Relaxed structures from a DFT study of a W vacancy near the interface of amorphous HfO2 on monolayer WSe2

They can include metastable forms and reference structures, such as a clean host or a free molecule. Learned potentials proposed many of the starting structures, and made any amorphous part.

A periodic cell (H8Hf50O104Se32W15, charge +4), relaxed in HSE06+D3(BJ):
209
Lattice="13.1978 0 0 0 11.4296 0 0 0 20.1295" pbc="T T T"
Se 2.109 6.064 1.428
Se 3.825 8.787 1.355
Se 8.816 0.486 1.529
Se 12.02 0.498 1.488
Se 0.436 3.341 1.459
Se 7.166 3.317 1.525
Se 10.438 3.326 1.542
Se 5.473 6.051 1.468
Se 8.779 6.234 1.529
Se 12.053 6.195 1.527
Se 0.49 9.05 1.506
Se 10.407 9.068 1.534
Se 3.813 3.253 1.589
Se 7.127 9.119 1.551
Se 5.484 0.506 1.711
Se 2.341 0.358 2.1
W 2.103 7.895 3.074
W 5.498 7.93 3.076
W 8.798 2.378 3.2
W 12.09 2.358 3.21
W 1.986 2.593 3.211
W 0.502 5.23 3.177
W 3.762 5.224 3.161
W 7.141 5.229 3.162
W 10.424 5.245 3.176
W 8.772 8.132 3.191
W 12.043 8.098 3.181
W 0.255 10.939 3.231
W 10.436 10.959 3.219
W 7.203 11.052 3.228
W 5.581 2.465 3.267
Se 3.811 9.135 4.372
Se 2.237 0.439 4.491
Se 10.427 3.358 4.849
Se 5.444 6.143 4.787
Se 2.14 6.17 4.847
Se 8.771 6.212 4.823
Se 12.052 6.205 4.847
Se 0.553 9.018 4.822
Se 7.042 9.07 4.794
Se 8.818 0.506 4.909
Se 3.79 3.33 4.851
Se 0.441 3.396 4.935
Se 7.218 3.404 4.88
Se 10.41 9.044 4.872
Se 12.014 0.498 4.958
Se 5.583 0.614 4.962
H 5.695 6.786 7.064
O 5.447 3.49 7.234
H 8.471 6.959 7.379
H 2.598 5.399 7.506
H 0.348 0.26 7.562
O 3.405 5.919 7.589
O 0.123 10.75 7.615
O 0.905 2.106 7.735
O 10.967 2.489 7.834
O 3.245 9.314 7.822
O 5.965 6.403 7.899
O 8.351 7.707 7.971
Hf 5.948 1.755 8.061
O 3.997 1.018 8.198
O 13.079 5.06 8.338
O 7.958 1.361 8.42
O 1.046 7.732 8.454
Hf 12.656 3.2 8.623
Hf 4.925 4.722 8.729
Hf 3.056 7.622 8.838
O 11.862 8.626 8.832
O 5.992 11.211 8.942
Hf 2.366 1.884 9.042
O 10.626 6.376 8.97
Hf 0.487 9.632 9.184
Hf 4.071 10.483 9.193
O 3.154 3.766 9.252
Hf 9.951 8.24 9.302
Hf 9.862 2.032 9.351
O 5.078 8.585 9.41
Hf 12.723 6.688 9.454
Hf 6.791 7.517 9.49
O 8.733 3.771 9.603
O 2.058 11.332 9.613
O 5.771 2.916 9.684
O 9.834 11.254 9.744
O 8.082 9.212 9.838
Hf 7.78 11.248 9.871
O 0.79 2.939 10.234
O 6.379 5.496 10.168
O 3.935 6.129 10.159
O 11.313 3.725 10.308
O 2.337 8.974 10.31
O 11.631 1.402 10.373
Hf 9.897 5.205 10.56
O 1.388 6.188 10.613
O 8.781 7.047 10.725
O 13.07 10.737 10.893
Hf 7.23 3.389 11.018
Hf 2.221 4.447 11.013
O 13.117 8.19 11.02
O 8.307 1.489 11.073
O 2.999 1.798 11.113
O 10.459 9.013 11.186
O 11.57 6.168 11.299
O 4.2 10.768 11.336
Hf 11.131 11.125 11.386
O 6.384 7.849 11.59
O 7.036 10.519 11.681
Hf 1.764 11.293 11.704
Hf 12.562 2.69 11.838
Hf 5.116 6.138 11.854
Hf 1.724 7.816 11.931
O 8.784 4.397 12.087
Hf 8.401 8.765 12.072
O 6.263 1.979 12.319
Hf 4.379 1.311 12.444
O 0.79 4.212 12.436
O 3.602 4.832 12.428
O 3.78 7.888 12.38
O 6.241 4.51 12.549
Hf 11.708 7.705 12.547
Hf 5.229 9.393 12.549
O 0.731 1.335 12.7
O 11.259 1.214 12.851
O 1.431 9.645 12.943
O 9.326 10.711 12.874
Hf 7.593 0.573 13.101
O 2.931 0.278 13.39
O 11.677 3.737 13.368
O 0.445 7.061 13.357
O 9.774 8.152 13.507
O 11.923 9.661 13.466
O 5.548 11.323 13.577
O 7.088 8.959 13.704
O 8.529 2.299 13.812
O 3.695 2.618 13.935
Hf 7.84 4.301 13.908
O 5.195 6.444 14.002
Hf 13.118 5.106 14.134
O 8.02 6.302 14.092
O 11.413 6.294 14.109
Hf 10.485 2.382 14.291
Hf 1.903 1.718 14.44
Hf 4.312 4.512 14.458
O 4.701 9.069 14.641
Hf 0.431 9.754 14.705
Hf 10.285 10.011 14.666
O 0.648 3.237 14.881
O 2.782 5.732 14.926
O 7.568 0.006 15.106
O 6.264 4.088 15.143
Hf 6.611 7.54 15.078
O 9.58 4.304 15.177
Hf 9.755 6.557 15.184
O 10.042 0.598 15.435
Hf 3.487 7.49 15.39
O 1.293 11.393 15.416
Hf 5.59 10.792 15.523
O 1.666 8.513 15.652
O 11.952 10.405 15.875
O 10.094 8.442 15.954
O 11.461 2.559 16.111
O 13.004 5.229 16.204
O 5.191 6.926 16.418
O 7.933 6.865 16.448
O 2.235 2.14 16.512
O 4.207 3.917 16.508
O 6.628 9.357 16.527
O 5.995 1.236 16.624
Hf 8.275 0.825 16.9
O 8.085 2.896 16.915
Hf 0.178 3.26 16.911
O 3.993 11.106 16.862
Hf 6.159 3.492 17.091
O 12.541 7.943 17.064
Hf 11.374 0.552 17.153
O 10.151 5.877 17.168
Hf 10.044 3.712 17.267
Hf 1.938 0.244 17.419
O 3.157 7.53 17.434
O 9.313 10.494 17.465
O 0.034 1.202 17.6
Hf 1.268 8.178 17.722
Hf 10.754 8.804 17.88
O 9.938 1.674 17.985
Hf 3.177 3.19 18.085
Hf 12.274 6.065 18.073
O 11.826 4.039 18.226
O 6.389 5.208 18.172
Hf 8.165 6.391 18.307
Hf 7.379 9.527 18.348
Hf 5.101 0.609 18.377
O 1.37 3.816 18.383
Hf 4.826 6.702 18.386
O 1.283 10.04 18.357
O 7.199 0.148 18.529
O 5.187 2.634 18.687
O 8.918 8.256 18.71
O 11.723 10.49 18.659
O 3.083 1.179 18.828
H 12.687 10.388 18.786
O 0.819 6.639 18.851
O 6.551 7.65 18.878
O 8.967 4.528 18.959
O 3.574 5.13 18.978
H 2.662 5.483 19.009
O 5.403 10.093 19.135
O 11.216 7.347 19.157
H 4.732 9.404 19.253
H 8.392 3.917 19.427
O 3.879 7.926 19.966

A periodic cell (H8Hf50O104Se32W15, charge +3, net moment 1 μB), relaxed in HSE06+D3(BJ):
209
Lattice="13.1978 0 0 0 11.4296 0 0 0 20.1295" pbc="T T T"
Se 3.82 8.816 1.359
Se 12.015 0.508 1.537
Se 0.437 3.332 1.506
Se 7.146 3.316 1.548
Se 2.107 6.064 1.458
Se 5.467 6.062 1.482
Se 8.771 6.242 1.545
Se 12.051 6.192 1.542
Se 0.492 9.066 1.529
Se 8.802 0.493 1.554
Se 3.793 3.241 1.615
Se 10.42 3.338 1.551
Se 7.127 9.126 1.567
Se 10.412 9.076 1.558
Se 5.436 0.482 1.749
Se 2.188 0.429 1.787
W 2.117 7.922 3.081
W 5.485 7.955 3.085
W 8.787 2.388 3.217
W 12.05 2.386 3.226
W 2.005 2.451 3.23
W 0.485 5.231 3.191
W 3.768 5.224 3.172
W 7.129 5.24 3.175
W 10.415 5.253 3.191
W 8.766 8.138 3.207
W 12.051 8.097 3.195
W 0.379 10.99 3.235
W 10.42 10.965 3.237
W 5.556 2.443 3.285
W 7.185 11.052 3.254
Se 3.797 9.217 4.343
Se 2.082 0.525 4.817
Se 2.139 6.177 4.84
Se 5.434 6.162 4.797
Se 8.762 6.218 4.836
Se 0.562 9.037 4.815
Se 7.036 9.071 4.813
Se 8.815 0.516 4.924
Se 12.021 0.508 4.935
Se 3.767 3.325 4.851
Se 0.437 3.389 4.918
Se 7.198 3.407 4.887
Se 10.409 3.372 4.872
Se 12.049 6.206 4.864
Se 10.418 9.047 4.883
Se 5.571 0.613 4.998
H 5.732 6.739 7.065
O 5.437 3.491 7.263
H 8.462 6.987 7.373
H 2.612 5.416 7.471
H 0.33 0.264 7.572
O 3.415 5.927 7.616
O 0.087 10.763 7.673
O 0.898 2.107 7.772
O 10.957 2.5 7.859
O 5.978 6.388 7.923
O 3.229 9.322 7.854
O 8.346 7.716 7.99
Hf 5.945 1.752 8.066
O 3.998 1.019 8.236
O 7.955 1.364 8.445
O 13.075 5.063 8.373
O 1.043 7.732 8.482
Hf 12.652 3.201 8.64
Hf 4.922 4.718 8.751
Hf 3.051 7.624 8.856
O 11.859 8.623 8.861
O 10.62 6.377 8.992
O 5.993 11.206 8.956
Hf 2.361 1.885 9.066
Hf 0.485 9.635 9.209
Hf 4.069 10.486 9.214
O 3.151 3.766 9.28
Hf 9.947 8.241 9.318
Hf 9.856 2.036 9.37
O 5.076 8.583 9.422
Hf 12.718 6.691 9.478
Hf 6.788 7.516 9.505
O 8.726 3.774 9.625
O 2.055 11.333 9.642
O 5.771 2.911 9.703
O 9.829 11.257 9.765
O 8.079 9.214 9.859
Hf 7.775 11.25 9.889
O 6.372 5.495 10.197
O 3.929 6.135 10.185
O 0.786 2.945 10.259
O 11.306 3.726 10.335
O 2.336 8.975 10.34
O 11.63 1.404 10.388
Hf 9.893 5.207 10.58
O 1.382 6.193 10.641
O 8.774 7.05 10.743
O 13.065 10.738 10.922
Hf 7.221 3.392 11.038
Hf 2.217 4.453 11.033
O 13.113 8.194 11.047
O 8.301 1.492 11.096
O 2.994 1.798 11.139
O 10.454 9.016 11.204
O 11.563 6.173 11.321
O 4.204 10.769 11.358
Hf 11.126 11.13 11.405
O 6.378 7.853 11.609
O 7.033 10.522 11.701
Hf 1.757 11.294 11.728
Hf 12.559 2.694 11.854
Hf 5.112 6.142 11.877
Hf 1.722 7.82 11.956
O 8.775 4.406 12.106
Hf 8.397 8.768 12.089
O 6.258 1.981 12.341
O 3.598 4.837 12.449
O 3.777 7.892 12.409
Hf 4.376 1.309 12.463
O 0.787 4.216 12.456
O 6.23 4.511 12.575
Hf 11.702 7.712 12.568
Hf 5.229 9.394 12.575
O 0.726 1.338 12.718
O 11.254 1.222 12.866
O 9.325 10.716 12.89
O 1.424 9.647 12.968
Hf 7.592 0.577 13.118
O 2.929 0.278 13.41
O 11.671 3.744 13.38
O 0.44 7.065 13.382
O 9.768 8.158 13.524
O 11.916 9.664 13.491
O 5.549 11.326 13.599
O 7.087 8.961 13.723
O 8.525 2.304 13.827
Hf 7.838 4.306 13.929
O 3.694 2.619 13.951
O 5.195 6.449 14.028
Hf 13.111 5.11 14.149
O 8.016 6.307 14.111
O 11.406 6.298 14.124
Hf 10.481 2.389 14.308
Hf 1.9 1.722 14.457
Hf 4.317 4.511 14.475
O 4.705 9.072 14.665
Hf 0.425 9.75 14.733
Hf 10.277 10.02 14.691
O 0.638 3.237 14.89
O 2.789 5.729 14.948
O 7.577 0.007 15.119
Hf 6.613 7.545 15.107
O 6.267 4.096 15.165
O 9.579 4.309 15.188
Hf 9.751 6.56 15.204
O 10.046 0.61 15.444
Hf 3.493 7.488 15.41
O 1.287 11.395 15.429
Hf 5.595 10.794 15.545
O 1.676 8.516 15.667
O 11.946 10.408 15.896
O 10.094 8.444 15.969
O 11.457 2.567 16.124
O 13.003 5.234 16.212
O 5.196 6.939 16.447
O 2.231 2.15 16.518
O 4.215 3.915 16.522
O 7.936 6.862 16.47
O 6.643 9.363 16.546
O 6.001 1.233 16.639
Hf 8.276 0.834 16.915
O 8.086 2.903 16.923
Hf 0.179 3.263 16.922
O 3.995 11.109 16.87
Hf 6.167 3.511 17.121
O 12.552 7.953 17.065
Hf 11.368 0.558 17.174
O 10.155 5.877 17.177
Hf 10.046 3.72 17.284
Hf 1.939 0.252 17.43
O 3.158 7.528 17.448
O 9.339 10.515 17.462
O 0.033 1.209 17.609
Hf 1.276 8.184 17.74
Hf 10.768 8.816 17.889
O 9.935 1.686 18
Hf 3.18 3.2 18.1
Hf 12.281 6.069 18.085
O 11.83 4.044 18.235
O 6.393 5.223 18.195
Hf 8.172 6.403 18.337
Hf 5.104 0.616 18.393
O 1.375 3.835 18.378
Hf 4.823 6.72 18.424
Hf 7.381 9.535 18.376
O 1.288 10.05 18.359
O 7.209 0.155 18.544
O 5.199 2.642 18.7
O 8.927 8.273 18.711
O 11.727 10.501 18.676
O 3.096 1.197 18.812
H 12.688 10.409 18.828
O 0.821 6.644 18.858
O 6.563 7.661 18.895
O 8.97 4.536 18.969
O 3.582 5.136 18.99
H 2.671 5.486 19.042
O 5.405 10.098 19.132
O 11.217 7.353 19.151
H 4.738 9.408 19.274
H 8.422 3.934 19.48
O 3.892 7.954 19.959

A periodic cell (H8Hf50O104Se32W15, charge +2), relaxed in HSE06+D3(BJ):
209
Lattice="13.1978 0 0 0 11.4296 0 0 0 20.1295" pbc="T T T"
Se 3.83 8.839 1.344
Se 2.109 6.061 1.428
Se 0.466 9.038 1.445
Se 11.951 0.513 1.507
Se 0.456 3.299 1.481
Se 10.388 3.339 1.523
Se 5.461 6.069 1.479
Se 8.743 6.249 1.529
Se 12.023 6.188 1.496
Se 10.376 9.083 1.531
Se 2.079 0.416 1.558
Se 8.742 0.492 1.565
Se 3.793 3.225 1.608
Se 7.117 3.307 1.559
Se 7.106 9.15 1.589
Se 5.344 0.456 1.836
W 2.103 7.952 3.029
W 0.47 5.231 3.132
W 3.758 5.215 3.149
W 5.465 7.967 3.088
W 12.038 8.108 3.142
W 0.432 10.994 3.093
W 2.03 2.384 3.228
W 8.777 2.391 3.214
W 12.024 2.397 3.181
W 7.117 5.241 3.17
W 10.395 5.254 3.16
W 8.754 8.138 3.201
W 10.392 10.962 3.215
W 5.517 2.438 3.297
W 7.162 11.06 3.309
Se 3.777 9.232 4.338
Se 2.16 0.525 4.744
Se 0.564 9.06 4.728
Se 12.075 0.494 4.846
Se 3.743 3.336 4.848
Se 0.427 3.396 4.847
Se 10.412 3.379 4.848
Se 2.112 6.185 4.782
Se 5.414 6.159 4.785
Se 8.758 6.214 4.823
Se 12.046 6.215 4.809
Se 7.031 9.058 4.829
Se 8.839 0.525 4.927
Se 7.184 3.405 4.881
Se 10.426 9.049 4.858
Se 5.611 0.624 5.095
H 5.707 6.732 7.075
O 5.416 3.489 7.221
H 2.698 5.648 7.325
H 8.452 7.015 7.334
H 0.368 0.366 7.482
O 0.127 10.872 7.641
O 0.922 2.152 7.744
O 3.471 6.114 7.658
O 10.962 2.5 7.822
O 6.059 6.35 7.883
Hf 5.945 1.739 7.986
O 8.353 7.728 7.973
O 3.992 1.024 8.249
O 2.797 9.426 8.162
O 7.949 1.366 8.415
O 13.05 5.091 8.423
O 1.015 7.706 8.527
Hf 12.656 3.221 8.601
Hf 4.95 4.721 8.714
O 11.895 8.659 8.88
O 5.991 11.184 8.89
O 10.632 6.418 9.004
Hf 2.368 1.955 9.055
O 3.111 3.867 9.143
Hf 2.977 7.571 9.08
Hf 0.613 9.678 9.069
Hf 4.043 10.537 9.245
Hf 9.87 2.036 9.332
Hf 9.96 8.279 9.287
O 4.971 8.571 9.299
Hf 12.701 6.726 9.523
Hf 6.778 7.506 9.467
O 5.782 2.923 9.641
O 8.722 3.757 9.589
O 9.817 11.23 9.714
O 2.078 0.032 9.782
O 8.06 9.216 9.825
Hf 7.758 11.252 9.844
O 0.777 2.942 10.221
O 6.444 5.483 10.186
O 4.056 6.107 10.197
O 11.648 1.361 10.336
O 11.263 3.677 10.295
Hf 9.87 5.203 10.552
O 1.588 6.258 10.594
O 2.198 9.081 10.59
O 8.746 7.056 10.702
O 13.013 10.619 10.882
Hf 7.214 3.378 10.99
Hf 2.297 4.377 11.036
O 8.294 1.472 11.066
O 3.145 2.223 11.118
O 13.078 8.058 11.162
O 10.44 8.991 11.197
O 4.254 10.814 11.319
Hf 11.107 11.102 11.341
O 11.517 6.097 11.359
O 6.339 7.876 11.547
O 7.018 10.515 11.668
Hf 12.567 2.64 11.797
Hf 1.647 11.029 11.783
Hf 5.163 6.125 11.897
Hf 8.382 8.761 12.044
O 8.759 4.397 12.075
Hf 1.685 7.751 12.088
O 6.232 1.954 12.291
Hf 4.333 1.336 12.399
O 0.781 4.229 12.382
O 3.783 7.889 12.415
O 3.606 4.867 12.479
O 0.716 1.271 12.64
O 6.222 4.47 12.558
Hf 11.657 7.662 12.6
Hf 5.227 9.398 12.58
O 11.236 1.179 12.818
O 9.309 10.69 12.853
Hf 7.568 0.561 13.073
O 1.301 9.528 13.135
O 2.892 0.221 13.314
O 11.661 3.692 13.316
O 0.402 6.995 13.488
O 9.704 8.115 13.501
O 11.868 9.561 13.615
O 5.536 11.321 13.597
O 7.074 8.936 13.681
O 8.517 2.277 13.784
Hf 7.831 4.268 13.903
O 3.652 2.56 13.955
O 5.213 6.425 14.048
Hf 13.077 5.039 14.089
O 11.362 6.226 14.111
O 7.983 6.267 14.095
Hf 10.475 2.356 14.263
Hf 1.856 1.612 14.414
Hf 4.314 4.453 14.464
O 4.747 9.039 14.674
Hf 10.191 10.017 14.687
O 0.629 3.164 14.817
O 2.83 5.687 14.982
Hf 0.301 9.548 14.955
O 6.268 4.047 15.143
Hf 6.631 7.533 15.108
O 7.616 11.393 15.076
O 9.571 4.276 15.156
Hf 9.72 6.528 15.172
O 10.048 0.631 15.42
Hf 3.564 7.434 15.439
O 1.214 11.296 15.431
Hf 5.623 10.769 15.528
O 1.842 8.509 15.71
O 10.081 8.41 15.925
O 11.824 10.377 15.992
O 11.47 2.567 16.089
O 13.043 5.199 16.134
O 2.223 2.112 16.469
O 4.239 3.871 16.511
O 7.958 6.825 16.46
O 5.269 6.916 16.481
O 6.696 9.348 16.534
O 6.042 1.2 16.608
O 12.726 8.082 16.823
O 4.017 11.094 16.836
Hf 8.272 0.84 16.876
O 8.098 2.907 16.896
Hf 0.221 3.225 16.867
Hf 6.193 3.526 17.125
O 10.204 5.86 17.127
Hf 11.369 0.598 17.171
Hf 10.067 3.716 17.249
Hf 1.958 0.227 17.397
O 9.336 10.523 17.403
O 3.24 7.482 17.485
O 0.046 1.212 17.593
Hf 1.385 8.178 17.756
Hf 10.843 8.892 17.772
Hf 12.33 6.053 17.93
O 9.931 1.703 17.988
Hf 3.203 3.175 18.077
O 11.873 4.06 18.179
O 6.445 5.213 18.212
O 1.409 3.842 18.304
Hf 8.229 6.417 18.335
Hf 5.132 0.597 18.364
Hf 7.444 9.539 18.361
O 1.331 10.049 18.361
O 7.244 0.158 18.526
Hf 4.888 6.705 18.471
O 9.017 8.283 18.644
O 5.239 2.618 18.677
O 11.708 10.564 18.695
O 3.131 1.185 18.761
O 0.835 6.607 18.758
O 9.028 4.548 18.942
O 6.641 7.663 18.901
H 12.653 10.482 18.908
O 3.64 5.096 18.98
H 2.732 5.45 19.034
O 11.381 7.447 18.963
O 5.448 10.09 19.099
H 4.789 9.397 19.269
H 8.506 3.956 19.49
O 3.935 7.965 19.941

A periodic cell (H8Hf50O104Se32W15, charge +1, net moment 1 μB), relaxed in HSE06+D3(BJ):
209
Lattice="13.1978 0 0 0 11.4296 0 0 0 20.1295" pbc="T T T"
Se 2.102 6.074 1.428
Se 3.831 8.881 1.351
Se 0.471 9.059 1.444
Se 2.006 0.474 1.507
Se 11.932 0.532 1.49
Se 0.425 3.327 1.466
Se 7.107 3.32 1.532
Se 10.372 3.352 1.51
Se 5.446 6.085 1.475
Se 12.014 6.201 1.48
Se 8.731 6.255 1.512
Se 10.382 9.095 1.521
Se 7.133 9.166 1.55
Se 8.725 0.504 1.554
Se 3.773 3.222 1.593
Se 5.327 0.47 1.799
W 2.12 7.965 3.033
W 0.449 5.246 3.125
W 3.743 5.212 3.137
W 10.386 5.268 3.144
W 5.492 8.013 3.057
W 12.039 8.112 3.128
W 0.403 11.009 3.081
W 1.99 2.396 3.202
W 8.756 2.408 3.196
W 12.005 2.412 3.167
W 7.105 5.24 3.152
W 8.746 8.148 3.178
W 10.383 10.984 3.197
W 5.523 2.428 3.263
W 7.15 11.027 3.285
Se 3.757 9.264 4.303
Se 2.126 0.541 4.718
Se 0.557 9.077 4.717
Se 12.051 0.51 4.832
Se 3.73 3.318 4.812
Se 0.405 3.409 4.836
Se 10.391 3.392 4.831
Se 2.103 6.186 4.771
Se 5.406 6.188 4.754
Se 8.744 6.223 4.8
Se 12.031 6.229 4.799
Se 7.046 9.058 4.821
Se 10.421 9.06 4.833
Se 8.813 0.531 4.898
Se 7.166 3.412 4.863
Se 5.588 0.618 5.066
H 5.779 6.657 7.045
O 5.399 3.474 7.225
H 2.765 5.727 7.188
H 8.452 7.036 7.316
H 0.367 0.362 7.472
O 3.494 6.126 7.672
O 0.123 10.876 7.666
O 0.926 2.148 7.754
O 10.961 2.5 7.83
O 6.089 6.317 7.891
Hf 5.943 1.721 7.96
O 8.354 7.73 7.976
O 2.786 9.423 8.186
O 3.993 1.013 8.264
O 7.947 1.358 8.418
O 13.047 5.086 8.444
O 1.014 7.7 8.539
Hf 12.658 3.215 8.603
Hf 4.953 4.704 8.716
O 11.896 8.654 8.891
O 5.992 11.17 8.887
O 10.632 6.414 9.013
Hf 2.369 1.949 9.063
Hf 2.975 7.557 9.088
Hf 0.618 9.675 9.077
O 3.112 3.858 9.153
Hf 9.866 2.03 9.33
Hf 9.96 8.275 9.289
O 4.969 8.558 9.305
Hf 4.045 10.529 9.256
Hf 12.7 6.723 9.534
Hf 6.78 7.494 9.466
O 5.793 2.91 9.634
O 8.721 3.75 9.595
O 9.813 11.222 9.716
O 2.081 0.031 9.804
O 8.057 9.21 9.833
Hf 7.753 11.247 9.847
O 0.778 2.934 10.228
O 6.442 5.473 10.203
O 4.055 6.094 10.205
O 11.645 1.355 10.336
O 11.262 3.671 10.304
Hf 9.869 5.196 10.557
O 1.592 6.257 10.604
O 2.193 9.081 10.611
O 8.743 7.05 10.702
O 13.005 10.612 10.893
Hf 7.208 3.371 10.992
Hf 2.303 4.374 11.04
O 8.293 1.466 11.071
O 3.151 2.228 11.13
O 13.078 8.05 11.176
O 10.438 8.986 11.202
O 4.27 10.806 11.327
Hf 11.1 11.099 11.343
O 11.512 6.093 11.369
O 6.34 7.869 11.554
O 7.019 10.508 11.676
Hf 12.567 2.634 11.798
Hf 1.634 11.013 11.797
Hf 5.163 6.119 11.906
Hf 8.381 8.753 12.048
O 8.754 4.396 12.079
Hf 1.687 7.746 12.103
O 6.229 1.945 12.293
Hf 4.331 1.325 12.404
O 0.781 4.224 12.383
O 3.786 7.884 12.425
O 3.603 4.865 12.49
O 0.712 1.263 12.649
O 6.214 4.458 12.57
Hf 11.656 7.659 12.61
Hf 5.234 9.39 12.595
O 11.232 1.176 12.819
O 9.311 10.687 12.858
Hf 7.567 0.555 13.08
O 1.294 9.515 13.152
O 2.889 0.21 13.318
O 11.661 3.687 13.316
O 0.404 6.983 13.497
O 9.702 8.107 13.503
O 11.866 9.55 13.634
O 5.538 11.315 13.613
O 7.078 8.928 13.689
O 8.514 2.274 13.784
Hf 7.829 4.265 13.909
O 3.655 2.549 13.963
Hf 13.076 5.03 14.088
O 11.362 6.219 14.117
O 7.981 6.262 14.104
O 5.217 6.42 14.062
Hf 10.472 2.355 14.266
Hf 1.857 1.601 14.423
Hf 4.319 4.443 14.473
O 4.757 9.032 14.689
Hf 10.184 10.02 14.697
O 0.631 3.155 14.816
O 2.838 5.675 14.995
Hf 0.294 9.531 14.985
Hf 6.636 7.531 15.129
O 7.623 11.389 15.081
O 6.272 4.044 15.154
O 9.572 4.27 15.155
Hf 9.72 6.524 15.178
O 10.05 0.636 15.419
O 1.214 11.289 15.443
Hf 3.576 7.423 15.453
Hf 5.629 10.764 15.548
O 1.866 8.512 15.713
O 10.086 8.406 15.925
O 11.817 10.384 15.997
O 11.473 2.569 16.089
O 13.048 5.193 16.131
O 2.225 2.111 16.473
O 4.247 3.861 16.518
O 7.968 6.814 16.472
O 5.279 6.92 16.502
O 6.713 9.348 16.545
O 6.05 1.187 16.624
O 12.753 8.114 16.791
O 4.021 11.093 16.847
Hf 8.272 0.84 16.884
O 8.099 2.907 16.895
Hf 0.229 3.215 16.868
Hf 6.2 3.538 17.144
O 10.221 5.852 17.121
Hf 11.37 0.603 17.178
Hf 10.069 3.715 17.251
Hf 1.971 0.225 17.405
O 9.351 10.531 17.396
O 3.244 7.473 17.491
O 0.048 1.213 17.594
Hf 1.397 8.181 17.76
Hf 10.853 8.901 17.767
Hf 12.339 6.039 17.923
O 9.931 1.708 17.991
Hf 3.211 3.177 18.091
O 11.88 4.053 18.179
O 6.45 5.219 18.226
O 1.413 3.844 18.299
Hf 5.143 0.597 18.393
Hf 8.231 6.42 18.356
Hf 7.453 9.54 18.385
O 1.339 10.051 18.361
O 7.259 0.159 18.537
Hf 4.885 6.718 18.506
O 9.032 8.286 18.636
O 5.25 2.622 18.683
O 0.843 6.599 18.736
O 11.711 10.571 18.696
O 3.144 1.19 18.761
O 9.035 4.548 18.936
O 11.406 7.455 18.935
O 6.656 7.666 18.907
H 12.649 10.494 18.937
O 3.64 5.1 18.977
H 2.732 5.453 19.045
O 5.452 10.081 19.083
H 4.797 9.385 19.28
H 8.543 3.964 19.52
O 3.946 8.005 19.925
